We ran DFT (PBEsol) on tetragonal Bi4Hf5 [I4/m, tetragonal] (biaxially strained by +1.6% in the (001) plane) (remark: doubtful) and found that its elastic strain energy is 3.760 meV per atom.
When 1T-HfSe2 (under uniaxial strain of +4.5% in the [1-100] direction) is calculated with HSE06+D3 (remark: doubtful: two programs disagree under rev-vdW-DF2), the elastic strain energy is 17.31 meV per atom.
When trigonal ordered HfS0.5Se1.5 [P3m1, trigonal] (-3% biaxial (0001) strain at constant perpendicular cell length) is calculated with PET-OMat-S+D3(BJ) (machine-learned potential), the elastic strain energy is 19.53 meV per atom and the ⟨σ∥⟩ (tension positive) is -4.603 GPa.
We ran HSE06 hybrid DFT on monoclinic Al4In2PSb5 [Cm, monoclinic] (biaxially strained by -3.6% in the (001) plane) (remark: doubtful: two programs disagree under PBEsol) and found that its elastic strain energy is 30.61 meV per atom.